DFT results

According to PET-MAD-S 1.6+D3(BJ) (machine-learned potential), a Sc-on-Ti substitution (next to 3 S and 3 Se) in Ti2Pt3S5Se5 [P1] (1 of 4 replaced) has an energy of substitution of -0.73 eV.

According to HSE06, the (100) facet of Ca2MgNi2 [Immm] (10.3 Å thick film) (remark: doubtful: it includes the strain energy of another functional's geometry) has a surface energy of 0.91 J m⁻².

At the GGA-PBEsol level, HgZn4SeS3Te [Pm] shows a calculated bandgap of 0.00 eV.

At the r2SCAN+D3(BJ) level, a neutral O interstitial in Zr2SnPtSe8 [P3m1] (36-atom cell) shows a maximum atomic displacement in the host lattice of 2.571 Å.

According to optB88-vdW, the (10-11) surface of Co3Cu2 [R-3m] (8.5 Å film) has a density of states N(E) averaged over approximately EF ± 0.2 eV of 0.922 states/eV per atom, an electron spin polarization in an energy window around EF of -65.40 % and a largest single-site spin moment (m_max) of 1.838 Bohr magnetons.

At the HSE06 level, the (11-20) surface of PdAuBi6 [R-3] (7.0 Å film) shows a density of states N(E) averaged over approximately EF ± 0.2 eV of 0.236 states/eV per atom.

At the SevenNet-0 (machine-learned potential) level, a neutral Zr vacancy (8-fold site) in Zr5Ge3O [P63/mcm] (36-atom cell, from the pure elements) shows a formation energy E_f of 1.94 eV.

At the GGA-PBEsol level, the neutral Au vacancy in SrAuBi [F-43m] (24-atom supercell, referenced to the pure elements) shows a formation energy E_f of 0.33 eV.

At the LDA level, the (101) facet of VMo [P4/nmm] (10.9 Å thick film) shows a density of states N(E) averaged over approximately EF ± 0.2 eV of 0.978 states/eV per atom.

According to HISS, a (101) film of Ta5W4Zn (~13 Å thick ({510} of the parent cubic lattice), outermost Ta replaced by Hf) has a calculated bandgap of 0.00 eV.

At the GGA-PBEsol level, the (010) facet of Sc3Mn2PdGe3 [Amm2] (22.5 Å thick film) (remark: not the ground state) shows a density of states N(E) averaged over approximately EF ± 0.2 eV of 0.800 states/eV per atom, an electron spin polarization in an energy window around EF of -26.70 % and a largest single-site spin moment (m_max) of 3.164 Bohr magnetons.

According to r²SCAN, Fe substituting for Pt (next to 3 Ca, 3 In, 1 La and 4 Pt) in CaLaPt4In2 [P-6m2] (1 in 16) has a unit cell dimension a of 4.611 Å, a c-axis length of 9.214 Å, a ⟨dNN⟩ (dopant site, 11-fold coordination) of 2.949 Å and a ΔV/V (per-atom volumes) of 0.222 %.